## Zr5CSb3 (P6_3/mcm)
r2SCAN results
remark: metallic, and in good metals electrons carry most of the heat
electronic contribution to the thermal conductivity at 300 K (Wiedemann–Franz law): 4.6 W m-1 K-1
B/G: 1.83
speed of longitudinal sound waves: 5.25 km s⁻¹
S-wave velocity VS: 2.95 km s⁻¹
average sound velocity: 3.29 km s⁻¹
θD: 361 K
minimum lattice contribution to the thermal conductivity: 0.84 W m-1 K-1

## LaMgRu2Ge2 (P4mm)
r2SCAN results
remark: metallic, and in good metals electrons carry most of the heat
electronic contribution to the thermal conductivity at 300 K (Wiedemann–Franz law): 12 W m-1 K-1
B/G: 2.01
speed of longitudinal sound waves: 4.65 km s⁻¹
S-wave velocity VS: 2.55 km s⁻¹
average sound velocity: 2.84 km s⁻¹
θD: 312 K
minimum lattice contribution to the thermal conductivity: 0.74 W m-1 K-1

## Nb2IrAl3 (P6_3/mmc)
r2SCAN results
remark: metallic, and in good metals electrons carry most of the heat
electronic contribution to the thermal conductivity at 300 K (Wiedemann–Franz law): 15 W m-1 K-1
B/G: 1.73
speed of longitudinal sound waves: 6.34 km s⁻¹
S-wave velocity VS: 3.62 km s⁻¹
average sound velocity: 4.02 km s⁻¹
θD: 481 K
minimum lattice contribution to the thermal conductivity: 1.2 W m-1 K-1

## rock-salt ScSb (Fm-3m)
r²SCAN+rVV10 results
remark: metallic, and in good metals electrons carry most of the heat
electronic part of the thermal conductivity (WF law, r2SCAN, 300 K): 44 W m-1 K-1
B/G: 1.73
speed of longitudinal sound waves: 4.84 km s⁻¹
S-wave velocity VS: 2.77 km s⁻¹
average sound velocity: 3.07 km s⁻¹
θD: 312 K
minimum lattice contribution to the thermal conductivity: 0.67 W m-1 K-1

## titanium diantimonide (TiSb2) (I4/mcm)
r2SCAN results
remark: metallic, and in good metals electrons carry most of the heat
electronic contribution to the thermal conductivity at 300 K (Wiedemann–Franz law): 14 W m-1 K-1
B/G: 1.71
speed of longitudinal sound waves: 4.75 km s⁻¹
S-wave velocity VS: 2.73 km s⁻¹
average sound velocity: 3.03 km s⁻¹
θD: 323 K
minimum lattice contribution to the thermal conductivity: 0.73 W m-1 K-1

## Hf5TiC6 (C2/m)
r2SCAN results
remark: metallic, and in good metals electrons carry most of the heat
electronic contribution to the thermal conductivity at 300 K (Wiedemann–Franz law): 49 W m-1 K-1
B/G: 1.28
speed of longitudinal sound waves: 6.58 km s⁻¹
S-wave velocity VS: 4.07 km s⁻¹
average sound velocity: 4.49 km s⁻¹
θD: 581 K
minimum lattice contribution to the thermal conductivity: 1.6 W m-1 K-1

## IrSn2 (Fm-3m)
r2SCAN results
remark: metallic, and in good metals electrons carry most of the heat
electronic contribution to the thermal conductivity at 300 K (Wiedemann–Franz law): 49 W m-1 K-1
B/G: 3.77
speed of longitudinal sound waves: 3.98 km s⁻¹
S-wave velocity VS: 1.76 km s⁻¹
average sound velocity: 1.99 km s⁻¹
θD: 213 K
minimum lattice contribution to the thermal conductivity: 0.54 W m-1 K-1

## RhIrZnGa (F-43m)
r2SCAN results
remark: metallic, and in good metals electrons carry most of the heat
electronic contribution to the thermal conductivity at 300 K (Wiedemann–Franz law): 240 W m-1 K-1
B/G: 2.21
speed of longitudinal sound waves: 5.24 km s⁻¹
S-wave velocity VS: 2.78 km s⁻¹
average sound velocity: 3.11 km s⁻¹
θD: 389 K
minimum lattice contribution to the thermal conductivity: 1.1 W m-1 K-1

## MgAuIn (F-43m)
r2SCAN results
remark: metallic, and in good metals electrons carry most of the heat
electronic contribution to the thermal conductivity at 300 K (Wiedemann–Franz law): 120 W m-1 K-1
B/G: 3.17
speed of longitudinal sound waves: 3.55 km s⁻¹
S-wave velocity VS: 1.68 km s⁻¹
average sound velocity: 1.89 km s⁻¹
θD: 199 K
minimum lattice contribution to the thermal conductivity: 0.48 W m-1 K-1

## Ti2CO (I4_1/amd)
r2SCAN results
remark: metallic, and in good metals electrons carry most of the heat
electronic contribution to the thermal conductivity (WF law, PBEsol, 300 K): 40 W m-1 K-1
B/G: 1.42
speed of longitudinal sound waves: 9.48 km s⁻¹
S-wave velocity VS: 5.71 km s⁻¹
average sound velocity: 6.31 km s⁻¹
θD: 874 K
minimum lattice contribution to the thermal conductivity: 2.5 W m-1 K-1

## iron diboride (FeB2) (Pmmn)
r2SCAN results
remark: metallic, and in good metals electrons carry most of the heat
electronic contribution to the thermal conductivity at 300 K (Wiedemann–Franz law): 18 W m-1 K-1
B/G: 1.63
speed of longitudinal sound waves: 9.46 km s⁻¹
S-wave velocity VS: 5.49 km s⁻¹
average sound velocity: 6.10 km s⁻¹
θD: 923 K
minimum lattice contribution to the thermal conductivity: 2.9 W m-1 K-1

## Ta2NbC3 (Immm)
r2SCAN results
remark: metallic, and in good metals electrons carry most of the heat
electronic contribution to the thermal conductivity at 300 K (Wiedemann–Franz law): 33 W m-1 K-1
B/G: 1.45
speed of longitudinal sound waves: 7.21 km s⁻¹
S-wave velocity VS: 4.32 km s⁻¹
average sound velocity: 4.78 km s⁻¹
θD: 637 K
minimum lattice contribution to the thermal conductivity: 1.8 W m-1 K-1

## Sc2PdAu (P4/mmm)
r2SCAN results
remark: metallic, and in good metals electrons carry most of the heat
electronic contribution to the thermal conductivity at 300 K (Wiedemann–Franz law): 31 W m-1 K-1
B/G: 3.15
speed of longitudinal sound waves: 4.40 km s⁻¹
S-wave velocity VS: 2.08 km s⁻¹
average sound velocity: 2.34 km s⁻¹
θD: 262 K
minimum lattice contribution to the thermal conductivity: 0.68 W m-1 K-1

## hexagonal divanadium nitride
r2SCAN results
remark: metallic, and in good metals electrons carry most of the heat
electronic contribution to the thermal conductivity at 300 K (Wiedemann–Franz law): 20 W m-1 K-1
B/G: 1.90
speed of longitudinal sound waves: 8.87 km s⁻¹
S-wave velocity VS: 4.93 km s⁻¹
average sound velocity: 5.49 km s⁻¹
θD: 750 K
minimum lattice contribution to the thermal conductivity: 2.2 W m-1 K-1

## Ba3CaAu (Pm-3m)
r2SCAN results
remark: metallic, and in good metals electrons carry most of the heat
electronic contribution to the thermal conductivity at 300 K (Wiedemann–Franz law): 17 W m-1 K-1
B/G: 1.93
speed of longitudinal sound waves: 2.66 km s⁻¹
S-wave velocity VS: 1.47 km s⁻¹
average sound velocity: 1.64 km s⁻¹
θD: 129 K
minimum lattice contribution to the thermal conductivity: 0.22 W m-1 K-1

## Ca2Zn3Ga (Cm)
r2SCAN results
remark: metallic, and in good metals electrons carry most of the heat
electronic contribution to the thermal conductivity at 300 K (Wiedemann–Franz law): 31 W m-1 K-1
B/G: 1.55
speed of longitudinal sound waves: 4.60 km s⁻¹
S-wave velocity VS: 2.71 km s⁻¹
average sound velocity: 3.00 km s⁻¹
θD: 325 K
minimum lattice contribution to the thermal conductivity: 0.74 W m-1 K-1

## BaCoRuAs2 (I-4m2)
r2SCAN results
remark: metallic, and in good metals electrons carry most of the heat
electronic contribution to the thermal conductivity at 300 K (Wiedemann–Franz law): 20 W m-1 K-1
B/G: 1.81
speed of longitudinal sound waves: 4.55 km s⁻¹
S-wave velocity VS: 2.57 km s⁻¹
average sound velocity: 2.85 km s⁻¹
θD: 310 K
minimum lattice contribution to the thermal conductivity: 0.72 W m-1 K-1

## Y2ZrNiCu2Al3 (Amm2)
r2SCAN results
remark: metallic, and in good metals electrons carry most of the heat
electronic contribution to the thermal conductivity at 300 K (Wiedemann–Franz law): 13 W m-1 K-1
B/G: 2.21
speed of longitudinal sound waves: 5.43 km s⁻¹
S-wave velocity VS: 2.89 km s⁻¹
average sound velocity: 3.22 km s⁻¹
θD: 367 K
minimum lattice contribution to the thermal conductivity: 0.91 W m-1 K-1

## Sc3Se4 (Cmmm)
r2SCAN results
remark: metallic, and in good metals electrons carry most of the heat
electronic contribution to the thermal conductivity at 300 K (Wiedemann–Franz law): 26 W m-1 K-1
B/G: 1.44
speed of longitudinal sound waves: 5.19 km s⁻¹
S-wave velocity VS: 3.11 km s⁻¹
average sound velocity: 3.44 km s⁻¹
θD: 362 K
minimum lattice contribution to the thermal conductivity: 0.79 W m-1 K-1

## Cr3Si-type Mo3Os
r2SCAN results
remark: metallic, and in good metals electrons carry most of the heat
electronic contribution to the thermal conductivity at 300 K (Wiedemann–Franz law): 11 W m-1 K-1
B/G: 2.39
speed of longitudinal sound waves: 6.07 km s⁻¹
S-wave velocity VS: 3.14 km s⁻¹
average sound velocity: 3.52 km s⁻¹
θD: 422 K
minimum lattice contribution to the thermal conductivity: 1.1 W m-1 K-1

## MgTi2Rh3 (P4/mmm)
r2SCAN results
remark: metallic, and in good metals electrons carry most of the heat
electronic contribution to the thermal conductivity at 300 K (Wiedemann–Franz law): 14 W m-1 K-1
B/G: 2.44
speed of longitudinal sound waves: 5.56 km s⁻¹
S-wave velocity VS: 2.86 km s⁻¹
average sound velocity: 3.20 km s⁻¹
θD: 388 K
minimum lattice contribution to the thermal conductivity: 1.0 W m-1 K-1

## SrTi2N3 (Immm)
r2SCAN results
remark: metallic, and in good metals electrons carry most of the heat
electronic contribution to the thermal conductivity at 300 K (Wiedemann–Franz law): 16 W m-1 K-1
B/G: 1.68
speed of longitudinal sound waves: 8.00 km s⁻¹
S-wave velocity VS: 4.61 km s⁻¹
average sound velocity: 5.12 km s⁻¹
θD: 656 K
minimum lattice contribution to the thermal conductivity: 1.8 W m-1 K-1

## Ta3Si (P42/n)
r2SCAN results
remark: metallic, and in good metals electrons carry most of the heat
electronic contribution to the thermal conductivity (WF law, PBEsol, 300 K): 5.5 W m-1 K-1
B/G: 2.31
speed of longitudinal sound waves: 4.97 km s⁻¹
S-wave velocity VS: 2.60 km s⁻¹
average sound velocity: 2.91 km s⁻¹
θD: 339 K
minimum lattice contribution to the thermal conductivity: 0.86 W m-1 K-1

## YScAgIn (F-43m)
r2SCAN results
remark: metallic, and in good metals electrons carry most of the heat
electronic contribution to the thermal conductivity at 300 K (Wiedemann–Franz law): 15 W m-1 K-1
B/G: 2.22
speed of longitudinal sound waves: 4.32 km s⁻¹
S-wave velocity VS: 2.29 km s⁻¹
average sound velocity: 2.56 km s⁻¹
θD: 267 K
minimum lattice contribution to the thermal conductivity: 0.61 W m-1 K-1